According to r²SCAN+rVV10, the (010) facet of orthorhombic B31GaN32 (Imm2, #44) has a surface energy of 0.2 J/m².
At the r2SCAN level, CrBe8Si7As12P4 (P1) shows a largest atomic moment of 2.47 μB, a magnetisation of 0.00 T and a lead of parallel spins over the best other order of -19 meV per magnetic atom.
At the HSE06 level, AgHg2GaTe4 (I-42m) shows a calculated least direct gap of 0.61 eV and a calculated band gap with spin-orbit coupling of 0.33 eV.
According to RPBE, the (131) facet of monoclinic C3O2Ti6 (C2/m, #12) has an adsorption energy of CO by RPBE of -2.36 eV.